First-principles data

Within r²SCAN+rVV10 shifted to the HSE06 gap, triclinic C13H16AgClN2 [P-1] is found to have a refractive index at long wavelengths of 1.75, an electronic permittivity of 3.05, a refractive index at 589 nm of 1.78, a birefringence at long wavelengths of 0.175, a birefringence at 589 nm of 0.194 and a Abbe number of 28. orthorhombic AgCsO2 [Cmcm] was studied in r²SCAN shifted to the HSE06 gap, where its refractive index at long wavelengths equals 1.95, its electronic permittivity equals 3.80, its refractive index at 589 nm equals 2.05, its birefringence at long wavelengths equals 0.572, its birefringence at 589 nm equals 0.703 and its Abbe number equals 11. orthorhombic BiMgSr2Sb [Cmc2_1] was studied in r²SCAN+rVV10 shifted to the HSE06 gap, where its refractive index at long wavelengths equals 3.09, its electronic permittivity equals 9.53, its refractive index at 589 nm equals 4.01, its birefringence at long wavelengths equals 0.063, its birefringence at 589 nm equals 0.491 and its onset of direct absorption at 1 per μm equals 1.40 eV. Within r²SCAN shifted to the HSE06 gap, hexagonal Sr5O13As3 [P6_3/m] is found to have a refractive index at long wavelengths of 1.68, an electronic permittivity of 2.81, a refractive index at 589 nm of 1.69, a birefringence at long wavelengths of 0.013, a birefringence at 589 nm of 0.016 and a Abbe number of 51. Within r²SCAN+rVV10 shifted to the HSE06 gap, monoclinic AuPbF5 [C2/c] is found to have a refractive index at long wavelengths of 1.79, an electronic permittivity of 3.20, a refractive index at 589 nm of 1.84, a birefringence at long wavelengths of 0.210, a birefringence at 589 nm of 0.264 and an onset of direct absorption at 1 per μm of 2.74 eV. monoclinic MnCsP4O12 [P2_1] was studied in r²SCAN+U shifted to the HSE06 gap, where its refractive index at long wavelengths equals 1.61, its electronic permittivity equals 2.60, its refractive index at 589 nm equals 1.63, its birefringence at long wavelengths equals 0.059, its birefringence at 589 nm equals 0.070 and its Abbe number equals 42. Within r²SCAN+rVV10 shifted to the HSE06 gap, NaAg2ThCl8 [P2/m] is found to have a refractive index at long wavelengths of 3.26, an electronic permittivity of 10.7, a refractive index at 589 nm of 1.82, a birefringence at long wavelengths of 3.011, a birefringence at 589 nm of 0.072 and an onset of direct absorption at 1 per μm of 0.37 eV. orthorhombic La5Si3N9 [Cmce] was studied in r²SCAN shifted to the HSE06 gap, where its refractive index at long wavelengths equals 2.51, its electronic permittivity equals 6.29, its refractive index at 589 nm equals 2.64, its birefringence at long wavelengths equals 0.063, its birefringence at 589 nm equals 0.082 and its Abbe number equals 14. Within r²SCAN+rVV10 shifted to the HSE06 gap, triclinic C5H5BF3NO [P-1] is found to have a refractive index at long wavelengths of 1.72, an electronic permittivity of 2.97, a refractive index at 589 nm of 1.80, a birefringence at long wavelengths of 0.578, a birefringence at 589 nm of 0.728 and an onset of direct absorption at 1 per μm of 3.84 eV. Within r²SCAN shifted to the HSE06 gap, tetragonal Al2MgGeN4 [I-42m] is found to have a refractive index at long wavelengths of 2.06, an electronic permittivity of 4.25, a refractive index at 589 nm of 2.10, a birefringence at long wavelengths of 0.033, a birefringence at 589 nm of 0.036 and a Abbe number of 35. trigonal Sr2ClF3 [P-3m1] was studied in r²SCAN shifted to the HSE06 gap, where its refractive index at long wavelengths equals 1.60, its electronic permittivity equals 2.56, its refractive index at 589 nm equals 1.61, its birefringence at long wavelengths equals 0.013, its birefringence at 589 nm equals 0.014 and its Abbe number equals 69. trigonal ScAg2YO4 [P-3m1] was studied in r²SCAN shifted to the HSE06 gap, where its refractive index at long wavelengths equals 2.13, its electronic permittivity equals 4.55, its refractive index at 589 nm equals 2.21, its birefringence at long wavelengths equals 0.084, its birefringence at 589 nm equals 0.108 and its Abbe number equals 20. monoclinic PaNaRb2Se4 [P2/m] was studied in r²SCAN+rVV10 shifted to the HSE06 gap, where its refractive index at long wavelengths equals 2.24, its electronic permittivity equals 5.01, its refractive index at 589 nm equals 2.44, its birefringence at long wavelengths equals 0.234, its birefringence at 589 nm equals 0.323 and its onset of direct absorption at 1 per μm equals 2.50 eV. monoclinic ZnBi4O9 [P2/c] was studied in r²SCAN shifted to the HSE06 gap, where its refractive index at long wavelengths equals 2.38, its electronic permittivity equals 5.68, its refractive index at 589 nm equals 2.63, its birefringence at long wavelengths equals 0.095, its birefringence at 589 nm equals 0.169 and its onset of direct absorption at 1 per μm equals 2.39 eV. Within r²SCAN+rVV10 shifted to the HSE06 gap, triclinic C5H4Br13Cu5N [P-1] is found to have a refractive index at long wavelengths of 2.20, an electronic permittivity of 4.86, a refractive index at 589 nm of 2.76, a birefringence at long wavelengths of 0.715, a birefringence at 589 nm of 1.748 and an onset of direct absorption at 1 per μm of 1.90 eV. Within r²SCAN+rVV10 shifted to the HSE06 gap, triclinic C6H18FeHgN4S5Sb2 [P-1] is found to have a refractive index at long wavelengths of 2.10, an electronic permittivity of 4.43, a refractive index at 589 nm of 2.19, a birefringence at long wavelengths of 0.158, a birefringence at 589 nm of 0.198 and an onset of direct absorption at 1 per μm of 3.12 eV. Within r²SCAN shifted to the HSE06 gap, triclinic Ag8Te3Se [P1] is found to have a refractive index at long wavelengths of 3.58, an electronic permittivity of 12.9, a refractive index at 589 nm of 4.33, a birefringence at long wavelengths of 0.166, a birefringence at 589 nm of 0.616 and an onset of direct absorption at 1 per μm of 0.75 eV. Within r²SCAN shifted to the HSE06 gap, tetragonal SnMgAg2S4 [P-42m] is found to have a refractive index at long wavelengths of 2.38, an electronic permittivity of 5.69, a refractive index at 589 nm of 2.59, a birefringence at long wavelengths of 0.099, a birefringence at 589 nm of 0.299 and an onset of direct absorption at 1 per μm of 1.62 eV. rhombohedral CdMgTeSe [R3m] was studied in r²SCAN shifted to the HSE06 gap + SOC, where its refractive index at long wavelengths equals 2.40, its electronic permittivity equals 5.78, its refractive index at 589 nm equals 2.61, its birefringence at long wavelengths equals 0.001, its birefringence at 589 nm equals 0.021 and its onset of direct absorption at 1 per μm equals 1.89 eV. tetragonal K2Cs2TeO5 [P4_2/mnm] was studied in r²SCAN shifted to the HSE06 gap, where its refractive index at long wavelengths equals 1.72, its electronic permittivity equals 2.97, its refractive index at 589 nm equals 1.75, its birefringence at long wavelengths equals 0.018, its birefringence at 589 nm equals 0.022 and its Abbe number equals 39. Within r²SCAN shifted to the HSE06 gap, cubic SnMgRb2F6 [Fm-3m] is found to have a refractive index at long wavelengths of 1.60, an electronic permittivity of 2.55, a refractive index at 589 nm of 1.62, a Abbe number of 33, an onset of direct absorption at 1 per μm of 5.60 eV and a calculated onset above band gap of 0.16 eV. Np2PuO6 [Immm] was studied in r²SCAN shifted to the HSE06 gap, where its refractive index at long wavelengths equals 2.37, its electronic permittivity equals 5.62, its refractive index at 589 nm equals 2.69, its birefringence at long wavelengths equals 0.150, its birefringence at 589 nm equals 0.430 and its onset of direct absorption at 1 per μm equals 2.31 eV. Within r²SCAN+U shifted to the HSE06 gap, YCrW2O8 [P2/c] is found to have a refractive index at long wavelengths of 2.59, an electronic permittivity of 6.69, a refractive index at 589 nm of 2.24, a birefringence at long wavelengths of 0.217, a birefringence at 589 nm of 0.770 and an onset of direct absorption at 1 per μm of 0.95 eV. Within r²SCAN shifted to the HSE06 gap, hexagonal Mg3Ba4H14 [P-62m] is found to have a refractive index at long wavelengths of 1.91, an electronic permittivity of 3.66, a refractive index at 589 nm of 1.98, a birefringence at long wavelengths of 0.027, a birefringence at 589 nm of 0.033 and a Abbe number of 19.